{"compound": "Sr4SnO6", "space_group": "R-3c, no. 167", "system": "neutral Sr vacancy (6-fold site), 44 atoms/cell", "method": "r²SCAN", "avg. 1NN radial relaxation around the defect (+ outward, − inward) [Å]": 0.093, "max. displacement of host atoms [Å]": 0.177}
{"compound": "MgCd2Zn3Se6", "space_group": "P3m1, no. 156", "system": "neutral antisite Mg on the Cd sublattice (site 1 of 2), 36 atoms/cell", "method": "r²SCAN", "avg. 1NN radial relaxation around the defect (+ outward, − inward) [Å]": -0.076, "max. displacement of host atoms [Å]": 0.079}
{"compound": "Ge4Si5C3", "space_group": "P3m1, no. 156", "system": "neutral Si vacancy (site 2 of 5), 48 atoms/cell", "method": "r²SCAN", "avg. 1NN radial relaxation around the defect (+ outward, − inward) [Å]": 0.329, "max. displacement of host atoms [Å]": 0.333}
{"compound": "Mg3Cd3Zn2Se8", "space_group": "P-4, no. 81", "system": "neutral Cd vacancy (site 2 of 2), 32 atoms/cell", "method": "r²SCAN", "avg. 1NN radial relaxation around the defect (+ outward, − inward) [Å]": -0.040, "max. displacement of host atoms [Å]": 0.092}